{"formula": "ZnNd2Si3", "sg": "P6/mmm", "xc": "DFT-r2SCAN", "cell volume per atom [Å³ per atom]": 20.6}